DFT results

* rhombohedral FeAl3O6 in R3, No. 146: r2SCAN+U, Reuss's bound at 300 K Reuss-averaged bulk modulus at 300 K from r2SCAN with a Hubbard U correction 235 GPa
* rhombohedral CsCr(CO3)2 in R-3, No. 148: r2SCAN+U, Reuss's bound at 300 K Reuss-averaged bulk modulus at 300 K from r2SCAN with a Hubbard U correction 52.7 GPa